Task: estimate the GGA-PBEsol result for Pd5GaP (P4/mmm) (r2SCAN structure) (remark: the lattice has imaginary phonons at 295 K in one or more functionals).
Answer: mean Fermi velocity vF 7.09 ×10⁵ m/s

Task: estimate the HSE result for B2 Lu1 Ru1 (Pnma) (at the r2SCAN equilibrium geometry, lattice constants ordered b < a < c).
Answer: mean Fermi velocity vF 2.59 ×10⁵ m/s

Task: estimate the r²SCAN result for Au1 In1 Li2 (F-43m) (at the r2SCAN equilibrium geometry).
Answer: mean Fermi velocity vF 11.5 ×10⁵ m/s

Q: What does r²SCAN give for cubic Laves phase Al2La (Fd-3m) (r2SCAN structure)?
A: The mean Fermi velocity vF is 4.75 ×10⁵ m/s.

Task: estimate the LAK result for In2 Sr1 (P63/mmc) (at the r2SCAN equilibrium geometry).
Answer: mean Fermi velocity vF 5.68 ×10⁵ m/s

Q: What does r2SCAN+SOC give for C2 Co1 Y1 (Amm2) (structure optimized with r2SCAN, axes chosen so that c > b > a)?
A: The mean Fermi velocity vF is 2.64 ×10⁵ m/s.

Q: What does LAK give for Ba3Al5 (P63/mmc) (r2SCAN structure)?
A: The mean Fermi velocity vF is 4.46 ×10⁵ m/s.

Q: What does GGA-PBEsol give for α-moly disilicide (at the r2SCAN equilibrium geometry)?
A: The mean Fermi velocity vF is 6.11 ×10⁵ m/s.